Within r2SCAN meta-GGA, MnGaAl (P42/mmc) is found to have a lattice constant a of 4.299 Å and a lattice constant c of 5.267 Å.
Hf_Zr in ZrTi2AgN (P4/mmm) (x_Hf = 25%) was studied in r2SCAN+SOC, where its density of states within about 0.4 eV of the Fermi level equals 0.727 states/eV per atom.